Simulation summary

Crystal & Space group & System & Theory & Result \\
\hline
H–Si–Si–CH3 dimers & - & - & VASP (PBE, half hole) & right-atom Si 2p BE shift 0.37 eV \\
hexagonal Zr$_5$Ir$_3$Si & P6$_3$/mcm, no. 193 & (11$\bar{2}$2) face, alternative termination & r2SCAN & surface energy σ 1.55 J/m² \\
silver-doped SnSe with a dopant concentration of 10^19.7 cm⁻³, grown at 700 °C and anion share 0.9 & - & - & VASP (PBEsol with hybrid band edges) & log10 p (cm^-3) 19.81; log₁₀(compensating charge density/cm⁻³) 17.83; log10 of the solubility limit in cm⁻³ 19.58; chemical-potential supersaturation 0.0322 eV \\
orthorhombic NaCdPO$_4$ & Fdd2, no. 43 & - & r2SCAN+rVV10 & magnetic moment per atom 0.00 μ_B/atom \\
Cu Σ5(310) with Ca & - & - & PBE & excess energy per unit grain boundary area -0.629 J/m²; energy of segregation -1.95 eV per solute; energy of segregation of the least tightly bound solute -1.95 eV; GB expansion 1.39 Å \\
monoclinic MgWO$_4$·2H$_2$O & P2$_1$/c, no. 14 & - & r2SCAN & density 3.71 g/cc; energy relative to the most stable decomposition products 19 meV per atom; cohesive energy (E$_{coh}$) 4.84 eV/atom \\
tetragonal YNi$_2$Si$_2$ & I4/mmm, no. 139 & (101) face, non-spin-polarized & r2SCAN & surface energy σ 1.97 J/m² \\
hexagonal LaY & P6$_3$/mmc, no. 194 & - & PBE & density 5.49 g/cc; energy relative to the most stable decomposition products -4 meV per atom; cohesive energy (E$_{coh}$) 4.22 eV/atom; Fermi-level density of states 1.47 per eV per atom \\
monoclinic LaTaO$_2$F$_4$ & P2$_1$/m, no. 11 & - & HSE06 & calculated minimum direct band gap 6.03 eV \\
CsCo2Sb2 & I4/mmm & (001) surface, no spin & r2SCAN+rVV10 & surface energy σ 0.43 J/m² \\
BMe(OCH2CF3)(NMe2) at 375 °C & - & - & B3LYP-D3(BJ) & saddle-point energy on oxide 0.42 eV; reaction energy ΔE on oxide -0.23 eV \\
tetragonal LiFeP & P4/nmm, no. 129 & (001) face & PET-MAD (on structures that it relaxed, not DFT) & E$_a$(N$_2$(g) dissociative adsorption, MLIP//MLIP) 3.88 eV; activation energy for N$_2$* dissociation (ML potential energies and geometries) 4.05 eV \\
sodium-doped SnSe with a dopant concentration of 10^20.45 cm⁻³, grown at 700 °C and anion share 0.8 & - & - & our DFT code (r2SCAN) & log10 p (cm^-3) 20.50; log₁₀(compensating charge density/cm⁻³) 17.08; chemical-potential supersaturation -0.0975 eV \\
10-µm-thick zinc-blende SiC drift layer with a doping concentration of 2×10¹⁵ cm⁻³ & - & - & VASP (PBE) & reverse bias at breakdown 759 V; electron v$_d$ at breakdown 1.58 10⁷ cm/s; hole ionization threshold 2.65 eV \\
BOF & Iba2 & (010) surface & r2SCAN+D4 & E$_{vac}$ − E$_{VBM}$ 10.90 eV \\
Mo4Sn & P4/nmm & - & r2SCAN & magnetic moment per atom 0.00 μ_B/atom \\
Li4TiS4 & I222 & - & r2SCAN+rVV10 & E$_{form}$ -1.49 eV/atom \\
orthorhombic NaSr$_2$Pd$_2$ & Immm, no. 71 & - & r2SCAN & magnetic moment per atom 0.00 μ_B/atom \\
orthorhombic LaHfRh$_2$ & Cmcm, no. 63 & (010) face & r2SCAN+rVV10 & surface energy σ 0.86 J/m² \\
rhombohedral GaAl$_2$RhO$_6$ & R$\bar{3}$, no. 148 & - & DD-r2SCANH with spin-orbit coupling & DD-r2SCANH minimum direct gap minus fundamental gap 0.04 eV \\
Hf2Ge3Se & Cmcm & - & r2SCAN+rVV10 & E$_{form}$ -0.80 eV/atom \\
rhombohedral AgScSe$_2$ & R$\bar{3}$m, no. 166 & - & r2SCAN+rVV10 & E$_{form}$ -1.25 eV/atom \\
NV⁻ in 3C-SiC with side Sn+Sn+Sn & - & - & our DFT code (PBE, 216 sites) & zero-field splitting D 1269 MHz; E (ZFS) 0.444 MHz; contact hyperfine parameter a for ¹³C on site C1 85.5 MHz; anisotropic hyperfine constant b of ¹³C at C1 20.6 MHz \\
orthorhombic BaSrCdTe$_3$ & Pnma, no. 62 & - & r2SCAN+rVV10 & calculated minimum direct band gap 1.96 eV \\